Calculated properties

With SevenNet-0 (machine-learned potential), we obtain for CuCoAl$_{2}$ in Fm$\bar{3}$m, no. 225 a bulk modulus K of 149 GPa.
Calculations on ordered W$_{0.5}$Mo$_{0.5}$Te$_{2}$ in Pmmn, no. 59 (-1.5% uniaxial strain along [001]) with rVV10 yield a volume per atom of 26 Å³/atom.
Calculations on YSc$_{3}$AlN$_{5}$ in I4mm, no. 107 with DFT-PBEsol yield a volume per atom of 11 Å³/atom.
Calculations on Li$_{2}$TaNbO$_{6}$ in C2, no. 5 with HSE06@PBE yield a computed bandgap energy of 5.7 eV.